crystal; space group; method; result; observed
GaAlS3; Cmc21; r2SCAN and r2SCAN+rVV10; "electronic permittivity 5.57; ionic permittivity 3.94; refractive index 2.36; birefringence 0.355; reflectance below the gap 0.164; electronic polarisability 14.1 Å³ per formula unit"; -
K2TeI6; P21/c; r2SCAN and r2SCAN+rVV10; "electronic permittivity 5.18; ionic permittivity 3.37; refractive index 2.28; birefringence 0.026; reflectance below the gap 0.152; electronic polarisability 51.4 Å³ per formula unit"; -
SrAg2SnSeS3; P1; r2SCAN and r2SCAN+rVV10; "electronic permittivity 6.71; ionic permittivity 7.31; refractive index 2.59; birefringence 0.320; reflectance below the gap 0.196; electronic polarisability 30.3 Å³ per formula unit"; -
Cu₂MgTiS₄; #121; r²SCAN; "electronic permittivity 8.83; ionic permittivity 2.82; refractive index 2.97; birefringence 0.358; reflectance below the gap 0.246; electronic polarisability 27.0 Å³ per formula unit"; -
K2Pt(NO2)3Cl3; P21/m; HSE; "electronic permittivity 2.88; refractive index 1.70; birefringence 0.079; reflectance below the gap 0.067; electronic polarisability 24.7 Å³ per formula unit"; K2Pt(NO2)3Cl3 (phase not stated): refractive index 1.761 (single crystal, middle principal value, isomer with one NO2-Cl trans pair)
half-Heusler ScNiSb; F-43m; HSE; "electronic permittivity 15.3; refractive index 3.91; birefringence 0.000; reflectance below the gap 0.351; electronic polarisability 11.1 Å³ per formula unit"; -
Cs2HgO2; I4/mmm; HSE; "electronic permittivity 3.05; refractive index 1.75; birefringence 0.219; reflectance below the gap 0.074; electronic polarisability 13.3 Å³ per formula unit"; -
quadruple perovskite DyCu₃Fe₄O₁₂; #204; r2SCAN+U and PBEsol+U; "electronic permittivity 15.3; ionic permittivity 23.3; refractive index 3.91; birefringence 0.000; reflectance below the gap 0.352; electronic polarisability 39.4 Å³ per formula unit"; -